| crystal | system | theory | remark | maximum E$_{recoil}$ over all O atoms of the slab [eV] | maximum E$_{recoil}$ over all Si atoms of the slab [eV] | maximum E$_{recoil}$ over all H atoms of the slab [eV] |
|---|---|---|---|---|---|---|
| amorphous SiO2 with 1.4 free OH per nm² | one impact of a neutral 25 eV Ar atom, incident along the normal, on a line that passes 0.34 Å from O 0.6 Å below the top and 1.46 Å from Si 1.2 Å below the top, slab at 0 K | r2SCAN molecular dynamics | the total energy wasn't well conserved; one trajectory, not a mean; a learned potential made the glass | 11.80 | 1.39 | 0.22 |